Calculated properties

monoclinic GeSi3H4 (Pm, #6)
functional: r2SCAN
E_f: 0.05 eV/atom

triclinic NiBiO3 (P-1, #2)
functional: r2SCAN+U
mass density: 8.87 g/cm³
decomposition energy (negative if stable): 26 meV per atom

MgRh2IrGe2 (Pnma)
functional: r2SCAN
E_f: -0.50 eV/atom

Yb4SiTe2 (I-42d)
functional: r2SCAN
mass density: 8.46 g/cm³
decomposition energy (negative if stable): 67 meV per atom
cohesive energy Ec: 3.70 eV/atom

tetragonal V6Y5SrO24 (I-4m2, #119)
functional: r2SCAN+U
shear modulus: 42 GPa
Young's modulus (Y): 113 GPa

tetragonal La5SiTe4(0 0 1) surface (I4/m, #87)
functional: RPBE
E_ads(N) from RPBE: -1.09 eV

cubic Pt6Sc2B (Fm-3m, #225)
functional: r2SCAN
E_f: -1.01 eV/atom

orthorhombic In2NiMg (Cmcm, #63)
functional: r2SCAN
bulk modulus: 77 GPa